First-principles data

With PBEsol, we obtain for a neutral Pt-on-Hf antisite defect (Pt$_{Hf}$) in Hf-Pt-Ni-Zn compound HfPtNiZn (F$\bar{4}$3m) (32 atoms per supercell, pure elements as reference) a formation energy of 1.68 eV.
With r2SCAN, we obtain for a neutral Ni-on-Co antisite defect (Ni$_{Co}$) (site 1 of 3) in Co-Pd-Ni compound Co$_3$PdNi$_3$ (I4mm) (35 atoms per supercell, pure elements as reference) a formation energy of 0.03 eV.
Calculations on a neutral N interstitial (N$_{i}$) in barium indium oxide (Ba$_4$In$_2$O) (P2$_1$/m) (28 atoms per supercell, pure elements as reference) with r2SCAN yield a formation energy of -0.87 eV.
With HSE06, we obtain for a neutral Ge vacancy (V$_{Ge}$) in ordered Ge$_{0.75}$Si$_{0.25}$ (R$\bar{3}$) (64-atom supercell, Si-rich conditions) (remark: doubtful: it includes the strain energy of another functional's geometry) a formation energy of 1.84 eV.
Calculations on a neutral Cu vacancy (Vac$_{Cu}$) (site 1 of 2) in Cu$_3$VS$_2$Te$_2$ (Cmm2) (32 atoms per supercell, pure elements as reference) with PBEsol yield a formation energy of 0.96 eV.
Calculations on a neutral Hf vacancy (V$_{Hf}$) in Hf-Pd-Cu compound HfPd$_5$Cu$_2$ (C2/m) (32 atoms per supercell, pure elements as reference) with SevenNet-0 (machine-learned potential) yield a formation energy of 4.04 eV.
Calculations on a neutral Pt vacancy (V$_{Pt}$) (site 2 of 4) in La-Mn-Pt compound La$_2$MnPt$_9$ (P4/mmm) (24 atoms per supercell, pure elements as reference) with TM (remark: doubtful: it includes the strain energy of another functional's geometry) yield a formation energy of 1.01 eV.
Calculations on a neutral H interstitial in Sc6IrO12 (R-3) (38-atom cell, from the pure elements) with PBEsol yield a formation energy of -0.77 eV.
With PBEsol, we obtain for a neutral Cu-on-Lu antisite defect (Cu$_{Lu}$) in lutetium copper oxide (LuCuO$_2$) (P6$_3$/mmc) (32 atoms per supercell, pure elements as reference) a formation energy of 8.47 eV.
With MACE-MPA-0 (machine-learned potential), we obtain for a neutral Al interstitial in InAlP2 (Aem2) (32-atom cell, from the pure elements) a formation energy of 1.80 eV.
Calculations on a neutral H interstitial (H$_{i}$) in L10 TaIr (32-atom supercell, Ta-rich conditions) with r2SCAN yield a formation energy of 0.17 eV.
With rVV10, we obtain for a neutral Se vacancy (next to 2 Hf and 1 Ta) in HfTaSnSe6 (Cm) (27-atom cell, from the pure elements) a formation energy of 2.02 eV.
Calculations on a neutral W vacancy in WPd6Zn (P4/mmm) (32-atom cell, from the pure elements) with r2SCAN yield a formation energy of 0.87 eV.
Calculations on a neutral In vacancy (V$_{In}$) (site 2 of 4) in Ca-Y-In compound CaY$_2$In$_9$ (P4/mmm) (24 atoms per supercell, pure elements as reference) with MACE-MPA-0 (machine-learned potential) yield a formation energy of 1.11 eV.
Calculations on a neutral Zn vacancy (V$_{Zn}$) (site 1 of 2) in magnesium cadmium zinc oxide (MgCd$_2$ZnO$_4$) (Cm) (32 atoms per supercell, pure elements as reference) with r2SCAN+D3(BJ) (remark: doubtful: it includes the strain energy of another functional's geometry) yield a formation energy of 6.17 eV.
Calculations on a neutral Te vacancy (V$_{Te}$) (next to 4 Cd) in Cd$_2$Hg$_3$Se$_2$Te$_3$ (Cm) (30 atoms per supercell, pure elements as reference) with rSCAN (remark: doubtful: it includes the strain energy of another functional's geometry) yield a formation energy of 2.72 eV.
Calculations on a neutral Ta vacancy (V$_{Ta}$) (site 1 of 2) in titanium tantalum niobium nitride (Ti$_3$Ta$_2$Nb$_2$N$_7$) (Cm) (42 atoms per supercell, pure elements as reference) with r2SCAN yield a formation energy of 2.61 eV.
Calculations on a neutral La vacancy (V$_{La}$) (site 3 of 4) in La-Sc-Sn compound La$_9$ScSn$_2$ (P4/mmm) (24 atoms per supercell, pure elements as reference) with PBEsol yield a formation energy of 1.38 eV.
With SevenNet-l3i5 (machine-learned potential), we obtain for a neutral Ag vacancy (V$_{Ag}$) in scandium manganese silver carbide (Sc$_2$MnAgC) (P4/mmm) (30 atoms per supercell, pure elements as reference) (remark: not the ground state) a formation energy of 1.08 eV.
With PBEsol, we obtain for a neutral Ge vacancy (V$_{Ge}$) in yttrium platinum aluminum germanide (Y$_3$PtAl$_3$Ge$_2$) (P$\bar{6}$2m) (27 atoms per supercell, pure elements as reference) a formation energy of 2.32 eV.
Calculations on a neutral Te-on-Cd antisite (site 2 of 3) in Cd5ZnSe5Te (P3) (36-atom cell, from the pure elements) with HSE06 (remark: doubtful: it includes the strain energy of another functional's geometry) yield a formation energy of 3.16 eV.
With PBEsol, we obtain for a neutral C interstitial (C$_{i}$) in Zr-Cu-Al compound ZrCu$_4$Al$_8$ (Immm) (26 atoms per supercell, pure elements as reference) a formation energy of 0.79 eV.
Calculations on a neutral F vacancy (site 2 of 2) in CsRb2BiF6 (R3) (40-atom cell, from the pure elements) with r2SCAN (remark: doubtful: it includes the strain energy of another functional's geometry) yield a formation energy of 5.31 eV.
With r2SCAN, we obtain for a neutral Nb vacancy (V$_{Nb}$) (site 6 of 6) in ordered NbAs$_{0.375}$P$_{0.625}$ (Amm2) (32 atoms per supercell, pure elements as reference) a formation energy of 4.22 eV.